First-principles data

Formula; Space group; System; Functional; Remark; Result
KZr(HPO₄)(PO₄); #13; hydrogen vacancy (V_{H}); r2SCAN with HSE06 band edges; -; "E(+/0) - E_VBM 1.07 eV; E_CBM - E(+/0) 5.11 eV; E(0/−) - E_VBM 1.62 eV; E_CBM - E(0/−) 4.56 eV"
Sr3Sc4O9; R3; O vacancy, site 9b at 0.01 0.57 0.03; DD-RSH-CAM; The perfect crystal gains by a distortion that a defect or a carrier set off in another calculation, so it is probably unstable at 0 K, and these numbers are for the undistorted form; "E(2+/+) - E_VBM 4.51 eV; E_CBM - E(2+/+) 1.75 eV; E(+/0) - E_VBM 4.98 eV; E_CBM - E(+/0) 1.29 eV; E(0/−) - E_VBM 5.58 eV; E_CBM - E(0/−) 0.68 eV"
Mg₃WN₄; #31; oxygen atom occupying a nitrogen lattice site (O_{N}), Wyck. 2a, frac. coords. 0 0.14 0.6; r2SCAN with HSE06 band edges; -; "0–0 transition energy for hole capture starting from charge state 0 3.77 eV; relaxation energy for hole capture in charge state 0 0.86 eV; mean phonon energy ħω for hole capture at q = 0 81 meV; Huang–Rhys factor S (lower bound, hole capture, q = 0) 10.6; classical barrier ΔE_b for non-radiative hole capture in the 0 charge state 2.48 eV; emission maximum assuming radiative hole capture by a center of charge 0 2.92 eV"
VAu₂(011) slab; #71; terminated by half a plane of V over Au; r2SCAN meta-GGA; -; vertical relaxation of surface vanadium (negative towards the centre of the slab) -0.33 Å